Relaxed structures from a DFT study of EtCOOH adsorbed on TiN(111), with a full layer of NH in the places of the next N

They can include metastable forms and reference structures, such as a clean host or a free molecule. Learned potentials proposed many of the starting structures, and made any amorphous part.

A slab (C3H18N48O14Ti48), relaxed in r2SCAN+rVV10 with the first 48 atoms held:
131
Lattice="10.3475 0 0 -5.1737 8.9612 0 0 0 31" pbc="T T F"
O 1.725 0 5
O 6.898 0 5
O -0.862 1.494 5
O 4.311 1.494 5
O 1.725 2.987 5
O 6.898 2.987 5
O -0.862 4.481 5
O 4.311 4.481 5
O -3.449 5.974 5
O 1.725 5.974 5
O -0.862 7.468 5
O 4.311 7.468 5
Ti 3.449 0 5.95
Ti 8.623 0 5.95
Ti 0.862 1.494 5.95
Ti 6.036 1.494 5.95
Ti -1.725 2.987 5.95
Ti 3.449 2.987 5.95
Ti 0.862 4.481 5.95
Ti 6.036 4.481 5.95
Ti -1.725 5.974 5.95
Ti 3.449 5.974 5.95
Ti -4.311 7.468 5.95
Ti 0.862 7.468 5.95
N 0 0 7.17
N 5.174 0 7.17
N 2.587 1.494 7.17
N 7.761 1.494 7.17
N 0 2.987 7.17
N 5.174 2.987 7.17
N -2.587 4.481 7.17
N 2.587 4.481 7.17
N 0 5.974 7.17
N 5.174 5.974 7.17
N -2.587 7.468 7.17
N 2.587 7.468 7.17
Ti 1.725 0 8.389
Ti 6.898 0 8.389
Ti -0.862 1.494 8.389
Ti 4.311 1.494 8.389
Ti 1.725 2.987 8.389
Ti 6.898 2.987 8.389
Ti -0.862 4.481 8.389
Ti 4.311 4.481 8.389
Ti -3.449 5.974 8.389
Ti 1.725 5.974 8.389
Ti -0.862 7.468 8.389
Ti 4.311 7.468 8.389
N 3.449 0 9.611
N 8.623 0 9.613
N 0.862 1.493 9.612
N 6.036 1.493 9.609
N -1.724 2.987 9.609
N 3.448 2.987 9.61
N 0.863 4.481 9.612
N 6.036 4.481 9.609
N -1.723 5.975 9.609
N 3.449 5.975 9.612
N -4.312 7.469 9.611
N 0.864 7.468 9.612
Ti 5.176 0.003 10.834
Ti 2.587 1.496 10.835
Ti 7.758 1.499 10.834
Ti -0.001 2.987 10.834
Ti 5.173 2.985 10.827
Ti -2.582 4.482 10.826
Ti 2.588 4.479 10.837
Ti -0.002 5.976 10.834
Ti 5.172 5.977 10.834
Ti -2.583 7.467 10.833
Ti 2.59 7.465 10.844
Ti -5.172 8.958 10.844
N 6.898 2.989 12.045
N 4.307 4.481 12.045
N -3.446 5.979 12.042
N 6.898 0.002 12.051
N -0.863 1.496 12.051
N 4.312 1.494 12.052
N 1.726 2.988 12.053
N -0.862 4.481 12.052
N 1.729 5.973 12.055
N -0.862 7.468 12.052
N 4.314 7.463 12.065
N -3.448 8.959 12.054
Ti 6.043 4.472 13.236
Ti 8.623 0.01 13.285
Ti 0.867 1.506 13.281
Ti 6.035 1.494 13.288
Ti -1.721 2.993 13.288
Ti 3.459 2.99 13.287
Ti 0.872 4.489 13.286
Ti -1.728 5.971 13.286
Ti 3.459 5.981 13.311
Ti -4.312 7.474 13.298
Ti 0.858 7.472 13.28
Ti -1.73 8.959 13.286
N 0.002 0.012 14.352
N 2.588 1.495 14.354
N 7.76 1.496 14.358
N 0.001 2.989 14.356
N 5.179 2.994 14.35
N 2.591 4.48 14.363
N 7.751 4.482 14.351
N 0 5.975 14.353
N 5.172 5.982 14.378
N -2.589 7.462 14.363
N 2.579 7.473 14.356
N 0 8.96 14.356
H 5.475 5.57 15.264
H 0.001 0.067 15.365
H 2.588 1.489 15.369
H 7.752 1.494 15.373
H -0.012 2.991 15.37
H 5.206 3.021 15.365
H 2.6 4.462 15.378
H 7.697 4.479 15.365
H -0.02 5.964 15.368
H -2.597 7.422 15.377
H 2.503 7.499 15.367
H -0.013 8.956 15.37
H 4.584 6.952 15.861
O 4.445 7.25 16.804
O 5.786 5.501 17.259
C 5.123 6.45 17.629
C 4.967 6.861 19.069
H 5.262 7.912 19.141
H 3.897 6.848 19.294
H 6.821 6.031 19.805
H 5.45 4.944 19.941
C 5.755 5.987 20.026
H 5.601 6.31 21.056

A slab (C3H18N48O14Ti48), relaxed in r2SCAN+rVV10 with the first 48 atoms held:
131
Lattice="10.3475 0 0 -5.1737 8.9612 0 0 0 31" pbc="T T F"
O 1.725 0 5
O 6.898 0 5
O -0.862 1.494 5
O 4.311 1.494 5
O 1.725 2.987 5
O 6.898 2.987 5
O -0.862 4.481 5
O 4.311 4.481 5
O -3.449 5.974 5
O 1.725 5.974 5
O -0.862 7.468 5
O 4.311 7.468 5
Ti 3.449 0 5.95
Ti 8.623 0 5.95
Ti 0.862 1.494 5.95
Ti 6.036 1.494 5.95
Ti -1.725 2.987 5.95
Ti 3.449 2.987 5.95
Ti 0.862 4.481 5.95
Ti 6.036 4.481 5.95
Ti -1.725 5.974 5.95
Ti 3.449 5.974 5.95
Ti -4.311 7.468 5.95
Ti 0.862 7.468 5.95
N 0 0 7.17
N 5.174 0 7.17
N 2.587 1.494 7.17
N 7.761 1.494 7.17
N 0 2.987 7.17
N 5.174 2.987 7.17
N -2.587 4.481 7.17
N 2.587 4.481 7.17
N 0 5.974 7.17
N 5.174 5.974 7.17
N -2.587 7.468 7.17
N 2.587 7.468 7.17
Ti 1.725 0 8.389
Ti 6.898 0 8.389
Ti -0.862 1.494 8.389
Ti 4.311 1.494 8.389
Ti 1.725 2.987 8.389
Ti 6.898 2.987 8.389
Ti -0.862 4.481 8.389
Ti 4.311 4.481 8.389
Ti -3.449 5.974 8.389
Ti 1.725 5.974 8.389
Ti -0.862 7.468 8.389
Ti 4.311 7.468 8.389
N 3.451 -0.001 9.609
N 8.623 0 9.611
N 0.862 1.493 9.609
N 6.037 1.494 9.612
N -1.726 2.988 9.61
N 3.45 2.989 9.609
N 0.863 4.482 9.609
N 6.035 4.481 9.611
N -1.725 5.975 9.611
N 3.449 5.975 9.613
N -4.312 7.467 9.611
N 0.864 7.468 9.612
Ti 5.173 0 10.834
Ti 2.592 1.494 10.826
Ti 7.761 1.497 10.836
Ti -0.002 2.991 10.828
Ti 5.173 2.988 10.833
Ti -2.587 4.481 10.835
Ti 2.584 4.476 10.834
Ti 0.001 5.974 10.834
Ti 5.175 5.98 10.843
Ti -2.583 7.47 10.834
Ti 2.591 7.472 10.844
Ti 5.172 8.96 10.835
N 9.48 1.494 12.046
N 1.725 2.987 12.045
N -3.446 8.957 12.043
N 6.903 0.002 12.055
N 4.311 1.494 12.052
N 6.899 2.987 12.052
N -0.862 4.481 12.052
N 4.31 4.479 12.05
N -3.448 5.978 12.054
N 1.724 5.973 12.05
N -0.863 7.468 12.052
N 4.314 7.473 12.065
Ti 0.87 1.509 13.236
Ti 3.446 0.01 13.287
Ti 8.631 0.001 13.309
Ti 6.045 1.492 13.286
Ti -1.714 2.99 13.287
Ti 3.453 2.988 13.289
Ti 0.861 4.487 13.288
Ti 6.041 4.476 13.281
Ti -1.73 5.983 13.286
Ti 3.449 5.973 13.285
Ti -4.313 7.47 13.299
Ti 0.857 7.471 13.279
N 5.173 0 14.354
N 2.578 1.493 14.351
N 7.765 1.496 14.364
N 0.005 2.981 14.35
N 5.175 2.987 14.355
N -2.587 4.48 14.354
N 2.586 4.48 14.357
N 0 5.976 14.356
N 5.175 5.963 14.352
N -2.589 7.474 14.363
N 2.579 7.463 14.355
N 5.172 8.955 14.378
H 0.289 0.393 15.273
H 2.526 1.481 15.365
H 7.774 1.497 15.379
H 0.03 2.937 15.365
H 5.164 2.968 15.37
H 2.579 4.466 15.372
H 7.761 4.467 15.368
H 5.174 5.889 15.363
H -0.013 5.962 15.37
H 2.498 7.42 15.365
H -2.596 7.494 15.378
H -0.018 8.954 15.368
H 4.572 7.961 15.861
O 4.428 7.659 16.801
O 0.563 0.466 17.276
C 5.086 8.467 17.635
H 5.241 7 19.142
C 4.923 8.045 19.072
H 3.85 8.033 19.286
H -3.598 8.921 19.824
H 0.172 1.005 19.966
C -4.666 8.932 20.041
H -4.814 8.593 21.067

A slab (C3H18N48O14Ti48), relaxed in r2SCAN+rVV10 with the first 48 atoms held:
131
Lattice="10.3475 0 0 -5.1737 8.9612 0 0 0 31" pbc="T T F"
O 1.725 0 5
O 6.898 0 5
O -0.862 1.494 5
O 4.311 1.494 5
O 1.725 2.987 5
O 6.898 2.987 5
O -0.862 4.481 5
O 4.311 4.481 5
O -3.449 5.974 5
O 1.725 5.974 5
O -0.862 7.468 5
O 4.311 7.468 5
Ti 3.449 0 5.95
Ti 8.623 0 5.95
Ti 0.862 1.494 5.95
Ti 6.036 1.494 5.95
Ti -1.725 2.987 5.95
Ti 3.449 2.987 5.95
Ti 0.862 4.481 5.95
Ti 6.036 4.481 5.95
Ti -1.725 5.974 5.95
Ti 3.449 5.974 5.95
Ti -4.311 7.468 5.95
Ti 0.862 7.468 5.95
N 0 0 7.17
N 5.174 0 7.17
N 2.587 1.494 7.17
N 7.761 1.494 7.17
N 0 2.987 7.17
N 5.174 2.987 7.17
N -2.587 4.481 7.17
N 2.587 4.481 7.17
N 0 5.974 7.17
N 5.174 5.974 7.17
N -2.587 7.468 7.17
N 2.587 7.468 7.17
Ti 1.725 0 8.389
Ti 6.898 0 8.389
Ti -0.862 1.494 8.389
Ti 4.311 1.494 8.389
Ti 1.725 2.987 8.389
Ti 6.898 2.987 8.389
Ti -0.862 4.481 8.389
Ti 4.311 4.481 8.389
Ti -3.449 5.974 8.389
Ti 1.725 5.974 8.389
Ti -0.862 7.468 8.389
Ti 4.311 7.468 8.389
N 3.45 0.002 9.608
N 8.622 0 9.612
N 0.862 1.494 9.61
N 6.036 1.494 9.612
N -1.725 2.986 9.612
N 3.45 2.988 9.612
N 0.864 4.481 9.611
N 6.036 4.48 9.61
N -1.724 5.973 9.608
N 3.449 5.974 9.612
N 0.863 7.469 9.611
N 6.035 7.468 9.61
Ti -0.002 0.004 10.835
Ti 5.172 0.003 10.833
Ti 2.587 1.493 10.833
Ti 7.76 1.494 10.84
Ti 0.002 2.987 10.835
Ti 5.175 2.991 10.841
Ti -2.584 4.483 10.833
Ti 2.588 4.483 10.839
Ti -0.004 5.972 10.83
Ti 5.171 5.972 10.835
Ti -2.581 7.468 10.825
Ti 2.588 7.468 10.839
N 1.727 0.003 12.042
N -3.446 5.972 12.042
N -0.865 7.468 12.048
N 6.901 0.001 12.054
N 4.311 1.494 12.052
N 9.485 1.492 12.058
N 1.725 2.986 12.051
N 6.899 2.988 12.053
N -0.863 4.482 12.05
N 4.311 4.483 12.061
N 1.728 5.974 12.05
N 4.306 7.468 12.053
Ti -4.306 7.474 13.244
Ti 3.444 0.004 13.284
Ti 8.632 0.002 13.313
Ti 0.86 1.506 13.29
Ti 6.035 1.49 13.287
Ti -1.725 2.995 13.281
Ti 3.45 2.988 13.285
Ti 0.861 4.494 13.275
Ti 6.04 4.477 13.287
Ti -1.727 5.984 13.287
Ti 3.467 5.972 13.311
Ti 0.862 7.472 13.269
N 0.008 0.002 14.346
N 2.583 1.493 14.361
N 7.758 1.496 14.36
N 0.002 2.996 14.355
N 5.176 2.98 14.357
N -2.588 4.485 14.361
N 2.583 4.482 14.365
N 0.002 5.978 14.353
N 5.182 5.973 14.358
N -2.596 7.469 14.353
N 2.585 7.47 14.352
N -0.002 8.959 14.353
H 5.41 6.121 15.337
H -5.043 8.851 15.347
H 2.571 1.463 15.375
H 7.742 1.528 15.374
H -0.002 3.013 15.37
H 5.173 2.97 15.371
H 2.472 4.412 15.371
H -2.583 4.49 15.376
H -0.014 5.975 15.368
H 2.469 7.364 15.351
H -2.652 7.468 15.367
H -0.035 8.931 15.367
H 3.859 5.736 16.705
H -0.705 1.254 16.834
O 5.302 7.476 17.143
H 2.446 8.76 17.149
O 3.331 6.402 17.179
C 4.112 7.489 17.351
C 9.297 0.999 17.838
C 3.314 8.676 17.812
H 8.688 1.824 18.209
H -0.175 0.897 18.478
H 2.906 8.43 18.799

A slab (C3H18N48O14Ti48), relaxed in r2SCAN+rVV10 with the first 48 atoms held:
131
Lattice="10.3475 0 0 -5.1737 8.9612 0 0 0 31" pbc="T T F"
O 1.725 0 5
O 6.898 0 5
O -0.862 1.494 5
O 4.311 1.494 5
O 1.725 2.987 5
O 6.898 2.987 5
O -0.862 4.481 5
O 4.311 4.481 5
O -3.449 5.974 5
O 1.725 5.974 5
O -0.862 7.468 5
O 4.311 7.468 5
Ti 3.449 0 5.95
Ti 8.623 0 5.95
Ti 0.862 1.494 5.95
Ti 6.036 1.494 5.95
Ti -1.725 2.987 5.95
Ti 3.449 2.987 5.95
Ti 0.862 4.481 5.95
Ti 6.036 4.481 5.95
Ti -1.725 5.974 5.95
Ti 3.449 5.974 5.95
Ti -4.311 7.468 5.95
Ti 0.862 7.468 5.95
N 0 0 7.17
N 5.174 0 7.17
N 2.587 1.494 7.17
N 7.761 1.494 7.17
N 0 2.987 7.17
N 5.174 2.987 7.17
N -2.587 4.481 7.17
N 2.587 4.481 7.17
N 0 5.974 7.17
N 5.174 5.974 7.17
N -2.587 7.468 7.17
N 2.587 7.468 7.17
Ti 1.725 0 8.389
Ti 6.898 0 8.389
Ti -0.862 1.494 8.389
Ti 4.311 1.494 8.389
Ti 1.725 2.987 8.389
Ti 6.898 2.987 8.389
Ti -0.862 4.481 8.389
Ti 4.311 4.481 8.389
Ti -3.449 5.974 8.389
Ti 1.725 5.974 8.389
Ti -0.862 7.468 8.389
Ti 4.311 7.468 8.389
N 3.449 0 9.613
N 8.623 0 9.609
N 0.864 1.494 9.611
N 6.035 1.494 9.609
N -1.724 2.989 9.61
N 3.449 2.986 9.612
N 0.862 4.48 9.612
N 6.036 4.481 9.611
N -1.725 5.975 9.612
N 3.45 5.973 9.609
N -4.311 7.468 9.612
N 0.861 7.468 9.609
Ti 0.004 0.001 10.835
Ti 5.18 0.001 10.834
Ti 2.583 1.493 10.844
Ti 7.76 1.498 10.827
Ti -0.002 2.99 10.835
Ti 5.175 2.987 10.834
Ti -2.585 4.48 10.835
Ti 2.589 4.482 10.835
Ti 0.001 5.977 10.834
Ti 5.171 5.973 10.835
Ti -2.591 7.47 10.843
Ti 2.585 7.465 10.826
N 6.9 0.001 12.045
N -0.859 1.498 12.044
N 4.314 7.464 12.043
N 1.72 0.001 12.065
N 4.314 1.494 12.051
N 1.721 2.985 12.055
N 6.899 2.988 12.052
N -0.862 4.48 12.052
N 4.312 4.482 12.052
N 1.725 5.975 12.052
N 6.895 5.976 12.054
N -0.86 7.468 12.051
Ti 8.612 0.004 13.236
Ti 3.457 0.004 13.285
Ti 0.865 1.492 13.307
Ti 6.038 1.501 13.288
Ti 3.456 2.997 13.28
Ti 8.621 2.984 13.287
Ti 0.864 4.476 13.286
Ti 6.038 4.493 13.287
Ti -1.717 5.973 13.281
Ti 3.448 5.985 13.287
Ti -4.307 7.475 13.302
Ti 0.865 7.469 13.288
N 5.176 0.001 14.358
N 2.596 1.5 14.355
N 7.765 1.487 14.35
N -0.003 2.985 14.364
N 5.174 2.989 14.356
N -2.585 4.481 14.354
N 2.588 4.482 14.354
N 0.001 5.974 14.356
N 5.171 5.979 14.363
N -2.578 7.462 14.353
N 2.592 7.476 14.351
N -5.166 8.96 14.378
H 4.677 8.924 15.267
H 7.779 1.432 15.364
H 2.656 1.538 15.367
H -0.025 2.967 15.378
H 5.178 2.982 15.37
H 2.585 4.484 15.368
H 7.759 4.464 15.368
H 0.006 5.963 15.37
H 5.143 5.987 15.378
H -2.526 7.417 15.365
H 2.612 7.509 15.366
H 0.004 8.952 15.373
H 1.151 0.011 15.859
O -3.692 8.954 16.802
O 4.461 8.785 17.272
C -4.729 8.839 17.635
C -4.291 8.786 19.075
H -3.574 7.964 19.167
H 1.462 0.733 19.271
H 4.341 7.722 19.843
H 9.375 0.507 19.946
C 4.898 8.637 20.043
H 5.259 8.604 21.071

A slab (C3H18N48O14Ti48), relaxed in rev-vdW-DF2 with the first 48 atoms held:
131
Lattice="10.362 0 0 -5.181 8.9737 0 0 0 31.0434" pbc="T T F"
O 1.727 0 5.007
O 6.908 0 5.007
O -0.863 1.496 5.007
O 4.317 1.496 5.007
O 1.727 2.991 5.007
O 6.908 2.991 5.007
O -0.863 4.487 5.007
O 4.317 4.487 5.007
O -3.454 5.982 5.007
O 1.727 5.982 5.007
O -0.863 7.479 5.007
O 4.317 7.479 5.007
Ti 3.454 0 5.958
Ti 8.635 0 5.958
Ti 0.863 1.496 5.958
Ti 6.045 1.496 5.958
Ti -1.727 2.991 5.958
Ti 3.454 2.991 5.958
Ti 0.863 4.487 5.958
Ti 6.045 4.487 5.958
Ti -1.727 5.982 5.958
Ti 3.454 5.982 5.958
Ti -4.317 7.479 5.958
Ti 0.863 7.479 5.958
N 0 0 7.18
N 5.181 0 7.18
N 2.591 1.496 7.18
N 7.772 1.496 7.18
N 0 2.991 7.18
N 5.181 2.991 7.18
N -2.591 4.487 7.18
N 2.591 4.487 7.18
N 0 5.982 7.18
N 5.181 5.982 7.18
N -2.591 7.479 7.18
N 2.591 7.479 7.18
Ti 1.727 0 8.401
Ti 6.908 0 8.401
Ti -0.863 1.496 8.401
Ti 4.317 1.496 8.401
Ti 1.727 2.991 8.401
Ti 6.908 2.991 8.401
Ti -0.863 4.487 8.401
Ti 4.317 4.487 8.401
Ti -3.454 5.982 8.401
Ti 1.727 5.982 8.401
Ti -0.863 7.479 8.401
Ti 4.317 7.479 8.401
N 3.454 0.001 9.626
N 8.636 0.001 9.622
N 0.865 1.496 9.625
N 6.044 1.496 9.622
N -1.726 2.993 9.623
N 3.454 2.991 9.625
N 0.864 4.487 9.625
N 6.044 4.488 9.624
N -1.727 5.984 9.625
N 3.455 5.982 9.623
N -4.317 7.479 9.625
N 0.863 7.478 9.622
Ti 5.188 0.002 10.849
Ti 7.771 1.501 10.843
Ti 5.182 2.992 10.85
Ti -2.588 4.487 10.85
Ti 0.001 5.986 10.849
Ti 2.589 7.476 10.842
Ti 0.004 0.002 10.852
Ti 2.587 1.496 10.86
Ti -0.002 2.995 10.851
Ti 2.592 4.489 10.85
Ti 5.179 5.982 10.851
Ti -2.594 7.481 10.859
N 1.722 0.001 12.082
N 6.91 0.001 12.061
N -0.86 1.5 12.061
N 4.32 1.496 12.066
N 1.724 2.99 12.071
N 6.909 2.992 12.068
N -0.863 4.486 12.068
N 4.318 4.489 12.068
N 1.727 5.983 12.068
N 6.905 5.985 12.07
N -0.861 7.479 12.066
N 4.321 7.475 12.061
Ti 3.462 0.003 13.299
Ti 8.622 0.003 13.252
Ti 0.867 1.494 13.323
Ti 6.045 1.502 13.302
Ti 3.461 3.002 13.294
Ti 8.633 2.986 13.302
Ti 0.866 4.481 13.3
Ti 6.047 4.499 13.301
Ti -1.72 5.979 13.295
Ti 3.452 5.994 13.301
Ti -4.314 7.486 13.322
Ti 0.865 7.478 13.302
N 0.009 0 14.407
N 5.183 0.001 14.383
N 2.601 1.503 14.379
N 7.776 1.489 14.376
N -0.003 2.988 14.39
N 5.181 2.994 14.381
N -2.589 4.487 14.379
N 2.592 4.489 14.38
N 0 5.982 14.381
N 5.178 5.987 14.389
N -2.58 7.472 14.378
N 2.595 7.486 14.376
H 4.675 8.958 15.301
H 7.787 1.442 15.4
H 2.661 1.539 15.4
H -0.026 2.977 15.413
H 5.187 2.988 15.405
H 2.59 4.491 15.403
H 7.772 4.471 15.403
H 0.006 5.973 15.405
H 5.154 5.987 15.413
H -2.524 7.427 15.399
H 2.608 7.517 15.4
H 0.004 8.967 15.407
H 1.149 0.005 15.891
O -3.687 8.972 16.842
O 4.465 8.906 17.333
C -4.727 8.927 17.692
C -4.279 8.909 19.136
H 1.508 0.842 19.301
H -3.575 8.068 19.252
H 9.426 0.694 20.011
H 4.344 7.903 19.962
C 4.93 8.817 20.124
H -5.056 8.809 21.156

A slab (C3H18N48O14Ti48), relaxed in vdW-DF2 with the first 48 atoms held:
131
Lattice="10.6041 0 0 -5.3021 9.1834 0 0 0 31.7688" pbc="T T F"
O 1.768 0 5.124
O 7.069 0 5.124
O -0.883 1.531 5.124
O 4.418 1.531 5.124
O 1.768 3.061 5.124
O 7.069 3.061 5.124
O -0.883 4.592 5.124
O 4.418 4.592 5.124
O -3.535 6.122 5.124
O 1.768 6.122 5.124
O -0.883 7.653 5.124
O 4.418 7.653 5.124
Ti 3.534 0 6.098
Ti 8.837 0 6.098
Ti 0.883 1.531 6.098
Ti 6.186 1.531 6.098
Ti -1.768 3.061 6.098
Ti 3.534 3.061 6.098
Ti 0.883 4.592 6.098
Ti 6.186 4.592 6.098
Ti -1.768 6.122 6.098
Ti 3.534 6.122 6.098
Ti -4.418 7.653 6.098
Ti 0.883 7.653 6.098
N 0 0 7.348
N 5.302 0 7.348
N 2.651 1.531 7.348
N 7.953 1.531 7.348
N 0 3.061 7.348
N 5.302 3.061 7.348
N -2.651 4.592 7.348
N 2.651 4.592 7.348
N 0 6.122 7.348
N 5.302 6.122 7.348
N -2.651 7.653 7.348
N 2.651 7.653 7.348
Ti 1.768 0 8.597
Ti 7.069 0 8.597
Ti -0.883 1.531 8.597
Ti 4.418 1.531 8.597
Ti 1.768 3.061 8.597
Ti 7.069 3.061 8.597
Ti -0.883 4.592 8.597
Ti 4.418 4.592 8.597
Ti -3.535 6.122 8.597
Ti 1.768 6.122 8.597
Ti -0.883 7.653 8.597
Ti 4.418 7.653 8.597
N 3.534 0 9.85
N 8.838 0.001 9.846
N 0.885 1.531 9.849
N 6.185 1.531 9.845
N -1.767 3.063 9.846
N 3.534 3.061 9.848
N 0.883 4.592 9.848
N 6.186 4.593 9.848
N -1.768 6.123 9.848
N 3.536 6.122 9.846
N -4.418 7.654 9.849
N 0.883 7.653 9.845
Ti 0.005 0.002 11.105
Ti 5.31 0.002 11.102
Ti 2.647 1.532 11.112
Ti 7.952 1.536 11.094
Ti -0.002 3.064 11.104
Ti 5.303 3.06 11.101
Ti -2.648 4.591 11.101
Ti 2.654 4.595 11.101
Ti 0.001 6.127 11.101
Ti 5.3 6.122 11.105
Ti 2.649 7.65 11.094
Ti -2.655 7.654 11.112
N 7.069 0 12.34
N -0.882 1.535 12.34
N 4.421 1.531 12.345
N 1.765 3.06 12.349
N 7.07 3.061 12.346
N -0.884 4.591 12.345
N 4.419 4.593 12.346
N 1.768 6.123 12.346
N 7.067 6.124 12.348
N 4.42 7.649 12.34
N -0.881 7.653 12.345
N 1.763 0 12.362
Ti 3.542 0.003 13.614
Ti 8.824 0.003 13.566
Ti 0.888 1.527 13.64
Ti 6.185 1.538 13.62
Ti 3.542 3.074 13.606
Ti 8.835 3.055 13.618
Ti 0.887 4.585 13.612
Ti 6.189 4.604 13.613
Ti -1.76 6.116 13.606
Ti 3.533 6.134 13.618
Ti -4.414 7.663 13.641
Ti 0.883 7.652 13.62
N 0 0 14.707
N 5.304 0 14.698
N 2.66 1.538 14.695
N 7.956 1.526 14.689
N -0.003 3.058 14.703
N 5.302 3.063 14.694
N -2.649 4.591 14.692
N 2.653 4.593 14.692
N 0 6.121 14.694
N 5.3 6.126 14.703
N -2.642 7.646 14.695
N 2.653 7.659 14.689
H 7.972 1.485 15.708
H 2.733 1.595 15.71
H -0.022 3.058 15.722
H 5.306 3.063 15.713
H 2.65 4.596 15.712
H 7.954 4.58 15.711
H 0.004 6.112 15.713
H 5.28 6.118 15.722
H -2.568 7.58 15.709
H 2.67 7.69 15.708
H 0.003 9.179 15.717
H 4.94 9.181 15.662
H -3.928 9.173 16.434
O -3.601 9.167 17.367
O 4.773 9.163 17.846
C -4.67 9.16 18.223
C -4.214 9.145 19.675
H 1.745 0.824 19.822
H -3.578 8.264 19.81
H 4.586 8.281 20.54
H 9.911 0.858 20.554
C 5.227 9.151 20.679
H -4.992 9.139 21.699
